Computed values

regular Si-Si bond with added NH near the interface of SiO2 on relaxed Si0.25Ge0.75(001), at a depth of 0.7 Å in the Si0.25Ge0.75 from interface 2 by HSE06 (remark: one site in one model; its rebonding leaves an atom further out short of a bond; this method missed its lab check) -> isotropic Si-29 hyperfine coupling of the atom with the most spin (charge state -1) -430.5 MHz